Simulation summary

| Compound | Space group | Case | Method | Defect formation energy [eV] |
|---|---|---|---|---|
| Re2SeTe3 | P-1 | point defect O_i×, 36-atom cell, from the pure elements | rVV10 | -0.7 |